Computed values

gas-phase addition MoO2(acac)2 + HI -> MoO(acac)2(OH)I, where acac is acetylacetonate, acac: acetylacetonate
functional: ωB97X-D3(BJ)
partial charge on the product's molybdenum atom (Hirshfeld scheme): 0.91 e

amorphous ternary oxide containing indium and zinc in a mole ratio of 5 to 1, O atom (bonded to 4 In at 2.11 to 2.44 Å), melt-quench model no. 4, without defects
functional: r²SCAN with semicore states
remark: such values missed their lab check; a learned potential made the glass
¹⁷O quadrupolar coupling constant C_Q: 2.09 MHz

isolated titanium adatom on the (111) surface of aluminum subjected to 3% tensile biaxial strain
functional: RPBE
remark: not checked against measurements
lowest hopping diffusion barrier: 0.218 eV
energy barrier for the exchange mechanism with a surface atom: 0.214 eV

hexagonal GaN (P63mc, hexagonal), primary N recoil, WZ, 4 bonds to Ga, 192-atom cell, 0 K, knock-on ≈3° off [000-1], 3° from head-on with a bonded atom, impact parameter b = 0.1 Å to Ga 1.9 Å ahead, E_PKA = 74 eV, single run
functional: r²SCAN molecular dynamics
remark: the pseudopotentials are a few % off in the closest collision
recoil atom kinetic energy after 26.28 fs: 14.88 eV
recoil atom kinetic energy after 38.68 fs: 8.82 eV
recoil atom kinetic energy after 57.78 fs: 6.10 eV
recoil atom kinetic energy after 87.9 fs: 0.25 eV
recoil atom kinetic energy after 131.81 fs: 0.30 eV
recoil atom kinetic energy after 194.32 fs: 0.70 eV